Simulation summary

crystal	space group	method	remark	result
tin lead oxide Sn₃PbO₆	R3, no. 146	PBEsol	-	harmonic average of the effective mass of holes over crystal directions 0.943 m_0; G_VRH 13.55 GPa; isotropic Young's modulus in the Voigt–Reuss–Hill (VRH) scheme 34.81 GPa; largest normal-mode wavenumber at the simulation cell's Brillouin-zone center 583.8 cm^-1; Voigt-Reuss-Hill Poisson ratio ν_VRH 0.284
Ge4S2SeTe	P4mm	v2-sregTM	-	harmonic average of the effective mass of holes over crystal directions 0.132 m_0
Cd₃PbSeS₃	Cm, no. 8	LAK	doubtful	harmonic average of the effective mass of holes over crystal directions 1.060 m_0
Ag₂KSbCl₆	R-3, no. 148	PBEsol	doubtful	harmonic average of the effective mass of holes over crystal directions 4.393 m_0
FeSeS	Pmn21	LDA	-	harmonic average of the effective mass of holes over crystal directions 0.730 m_0
rubidium magnesium phosphide Rb₄MgP₂	R-3m, no. 166	PBEsol	-	harmonic average of the effective mass of holes over crystal directions 2.119 m_0; G_VRH 6.77 GPa; isotropic Young's modulus in the Voigt–Reuss–Hill (VRH) scheme 17.65 GPa; C11 25.98 GPa; C12 9.80 GPa
HgAgPSe₄	Pc, no. 7	r²SCAN	-	harmonic average of the effective mass of holes over crystal directions 0.739 m_0; largest normal-mode wavenumber at the simulation cell's Brillouin-zone center 418.8 cm^-1
AlGa₂PAs₂	P3m1, no. 156	PBEsol	-	harmonic average of the effective mass of holes over crystal directions 0.145 m_0; G_VRH 44.51 GPa; isotropic Young's modulus in the Voigt–Reuss–Hill (VRH) scheme 111.6 GPa; C11 143.7 GPa; C12 46.41 GPa
TiGeSi₂O₈	Immm, no. 71	r2SCAN+D3(BJ)	-	harmonic average of the effective mass of holes over crystal directions 1.466 m_0; largest normal-mode wavenumber at the simulation cell's Brillouin-zone center 917.5 cm^-1; energy relative to the composition-weighted average of GeSiO₄ and TiSiO₄ in their Cmmm forms 26.58 meV per atom
silver copper aluminum sulfide AgCuAl₂S₄	I-42m, no. 121	mTASK	-	harmonic average of the effective mass of holes over crystal directions 0.946 m_0
AuSrBaO₂I	C2/m, no. 12	TASK	-	harmonic average of the effective mass of holes over crystal directions 4.892 m_0
lutetium gallium aluminum oxide LuGaAl₂O₆	R3m, no. 160	AM05	-	harmonic average of the effective mass of holes over crystal directions 0.931 m_0